Calculations on an In atom (neighbours O at 2.09, 2.11, 2.15, 2.17 and 2.18 Å; nearest metal Zn at 2.99 Å) in amorphous mixed oxide of indium, gallium and zinc in the atomic proportions 2:1:2 (pristine, quenched model 3) with HSE06 ΔSCF on r2SCAN geometries (remark: not checked against measurements; a learned potential made the glass) yield a XPS chemical shift ΔEb of the In 3d level relative to its mean in the defect-free film of 0.06 eV. With G₀W₀@r2SCAN + r2SCAN relaxation energies, we obtain for an antimony dopant on a beryllium site in wurtzite beryllium monoxide in P63mc, #186 (remark: the host's gap may be too narrow; not converged with the cell's size; not checked against measurements) a (0/+) donor level above the valence band of 6.84 eV, an acceptor ionization energy (−/0) of 7.37 eV and a (2−/−) double acceptor level above the valence band of 8.46 eV. Calculations on phosphorus in an interstitial position in orthorhombic titanium disilicide in Fddd, #70 (lattice parameters ordered a < b < c) with RPBE + defect scattering theory (remark: not checked against measurements; a host atom left its site as it relaxed) yield a direction-averaged residual resistivity per atomic percent in the dilute limit of 11.0 μΩ cm per at.%. Calculations on an extra La atom in amorphous SiOₓ with x = 1.5 (charge +1, mean over cells' lowest sites) with DFT (r2SCAN) (remark: the glass is a bond-switching model) yield a total magnetisation of 0 Bohr magnetons. With DFT (LDA), we obtain for wz-AlN:Zn,Ti with 4.17% Zn and 4.17% Ti as percentages of all cation sites (stress-free, Al44Zn2Ti2N48 SQS supercell, one configuration, monodomain) (remark: not checked against measurements) an e33 of 1.69 C m⁻², an e31 of -0.64 C m⁻², an e15 of -0.33 C m⁻² and a thin-film piezoelectric stress constant e31,f (clamped) of -1.22 C m⁻². Calculations on the aqueous conversion of [TaO(OH)4(H2O)]⁻ (distorted octahedral, singlet) to [TaO(OH)4]⁻ (trigonal bipyramidal, singlet) (balanced by liquid water) with r2SCAN-D4/SMD//B3LYP-D4 with no outer waters (remark: not checked against measurements) yield a ΔG° at 25 °C of -1.3 kJ mol⁻¹. Calculations on interstitial H near the interface of SiO2 on Si(001) under 1.5% biaxial compression (0.5 Å into the amorphous SiO2 from interface 1, bonded to 1 Si at charge +1, bonded to 1 Si at charge -1, Fermi level at the VBM of Si, against H2 molecules) with DFT (r2SCAN) (remark: one site in one model; not checked against measurements) yield a defect formation energy in charge state +1 of -0.42 eV. Calculations on tin impurity at the (11-22)[1-100] symmetric tilt boundary in hexagonal close-packed ruthenium (solute replacing Ru at 2.3 Å from the GB plane, coverage of 1 atom per 0.95 nm²) with DFT (r2SCAN) (remark: this method missed its lab check) yield an impurity segregation energy with respect to the substitutional position in bulk Ru (negative = attractive) of -0.16 eV.